[DFT-PBEsol] (100) tetragonal Cu2LaP2 surface (space group I4/mmm, tetragonal), film thickness 7.7 Å: WF = 4.15 eV
[r²SCAN+SOC] (001) tetragonal La4ScY4 surface (space group I4/mmm, tetragonal), film thickness 10.1 Å: WF = 2.73 eV
[DFT (LDA)] Ca3Zn (space group Pnma), (100) surface, 3.9 Å film: WF = 1.52 eV
[DFT-HSE06] (100) tetragonal Hf2Ir2La surface (space group I4/mmm, tetragonal), film thickness 4.5 Å: WF = 3.49 eV
[DFT-HSE06] Au8Cu2Mn, (110) film, ca. 8 Å thick, in the ordered crystal's own setting, outermost Au sites occupied by Ag: WF = 4.31 eV
[DFT-HSE06] NbCr2Se6, neutral Se vacancy (next to 2 Cr and 1 Nb) in a sheet, 27-atom cell (remark: doubtful: this k-mesh is coarse for a metal): WF = 5.50 eV
[DFT-PBEsol] (001) orthorhombic Hf6MnZn5 surface (space group Immm, orthorhombic), film thickness 20.5 Å: WF = 4.40 eV
[DFT-PBEsol] (110) orthorhombic B4NiZr surface (space group Cmmm, orthorhombic), film thickness 11.2 Å: WF = 5.37 eV
[DFT-PBEsol] (100) tetragonal Cu2RhTi surface (space group I4/mmm, tetragonal), film thickness 7.1 Å: WF = 4.51 eV
[rev-vdW-DF2] AgAuCuSn (space group P3m1), (11-20) surface, 6.3 Å film: WF = 4.57 eV
[DFT-HSE06] Sc3TiIr4 (space group P4/mmm), (110) surface, 8.7 Å film: WF = 4.27 eV
[DFT-PBEsol] Mg2FeGa3 (space group Cmcm), (110) surface, 9.0 Å film: WF = 4.01 eV
[DFT-PBEsol] (001) monoclinic Ag8AuPt2 surface (space group C2/m, monoclinic), film thickness 12.2 Å: WF = 4.61 eV
[r²SCAN+SOC] (101) tetragonal Ru4Ti5W surface (space group P4/mmm, tetragonal), film thickness 9.0 Å: WF = 3.66 eV
[MS-B86bl] (001) orthorhombic Al2HfPd8 surface (space group Immm, orthorhombic), film thickness 12.2 Å: WF = 4.57 eV
[DFT-r2SCAN] (110) tetragonal Ga3RhSc4 surface (space group P4/mmm, tetragonal), film thickness 4.7 Å: WF = 3.73 eV